r2SCAN+rVV10 predicts that one H2 molecule on free-standing pristine hexagonal bilayer SiO2 (at the transition state for passing through) has a pore widening, taken as the average in-plane shift of the nearest atoms away from the guest of 0.01 Å, a maximum displacement d_max of any atom in the sheet of 0.05 Å, a sheet deformation energy of 0.01 eV and a total magnetic moment μ_tot (spin contribution) of 0.00 Bohr magnetons.
B2GP-PLYP-D3(BJ)//ωB97X-D3(BJ) predicts that the gas-phase dissociative electron attachment e⁻ + nPrCOOH → nPr⁻ + HOCO (parent molecule: butyric acid) (remark: not checked against measurements) has a thermodynamic energy threshold E_thr at 0 K of 4.06 eV.
HSE06 (partly with r2SCAN force constants) + T-matrix gives As on N's site in beta-Si3N4 [P63/m] (6h N site, charge +2, As relaxed off the site, like an interstitial beside a vacancy) (remark: not checked against measurements; the defect's scattering is probably a little low; a weak resonance can come from the cell's size; this method makes the pure crystal's conductivity far too high) a ν_res for phonon scattering of 3.1 THz.
HSE06 on r2SCAN geometries gives a Ga atom (bonded to 6 O; to 5 O without the defect; 3.68 Å from the defect) at an O vacancy (charge +2; the missing O was bonded to 3 Ga; nearest metals Ga at 1.7 Å, Ga at 2.0 Å, Ga at 2.0 Å, Ga at 3.0 Å and Ga at 3.5 Å) in glassy Ga2O3 (remark: such values missed their lab check; a learned potential made the glass; includes a lasting rearrangement of the glass) a C_Q(⁷¹Ga) of -24.7 MHz.
rev-vdW-DF2 with HSE06 band edges predicts that the point defect Sr_{Ba} in rhombohedral TiBaO3 (Δμi = 0 for all elements, relative to the elemental phases) (remark: not checked against measurements) has a defect formation energy at mid-gap of -0.03 eV and a lowest-formation-energy charge state at midgap of 0.00 e.
r2SCAN meta-GGA gives amorphous In-Si oxide (In:Si = 5:1) (remark: a learned potential made the glass; not checked against measurements; sensitive to soft modes) an ionic part of the static dielectric constant of 10.0.
scalar-relativistic ωB97M-V gives an isolated pair of neutral Co and Ba atoms (lowest electronic state found, head-on collision, by centre-of-mass energy) (remark: not checked against measurements) a r_min at 1000 eV of 0.629 Å and a r_min at 3000 eV of 0.4522 Å.
vdW-DF2 gives PH3 on clean Rh(111) (intact molecule, surface coverage 1.01 nm^-2) (remark: the same calculation in r2SCAN+rVV10 missed its lab check; at best metastable, as a reacted form is lower in r2SCAN+rVV10) an electronic adsorption energy ΔE_ads, exothermic negative of -1.24 eV.